DFT results

compound; symmetry; method; result
platinum zirconium iridium sulfide (PtZrIrS₅); No. 6; r2SCAN+rVV10; formation energy -0.94 eV/atom
cubic spinel germanium nitride; -; DD-r2SCANH with spin-orbit coupling; theoretical band gap 3.77 eV